Computed values

## SiO$_{2}$(101) (α-cristobalite, NH$_{2}$ coverage 4.9 nm⁻²), reaction Ru(tmm)(CO)3 → Ru(tmm)(CO)2* + CO (Ru(tmm)(CO)3 = tricarbonyl(trimethylenemethane)ruthenium), in-plane cell area 1.63 nm², pressure of the gas 10 Pa
transition-state theory on rev-vdW-DF2//r2SCAN+rVV10 results
remark: this method missed its lab check on sticking probabilities; a lower path may exist; the slab has a lower form; the surface is metastable, as it has a lower form
Arrhenius activation energy of the reaction from the adsorbed state (250 °C): 1.55 eV
log10 of the rate constant of the reaction from the adsorbed state in s⁻¹ (250 °C): -1.9
log10 of the reverse rate constant in s⁻¹ (250 °C): 6.4
log10 of the reaction probability per collision (250 °C): -15.4